DFT results

At the PBEsol level, La4S2TeSeH4 in C2/m (+2.4% biaxial strain in the (001) plane, other dimensions held) shows an ε(0) of 16.4. At the LDA level, hexagonal K2SeS in P6_3mc shows an electron band mass of 0.47 m_0.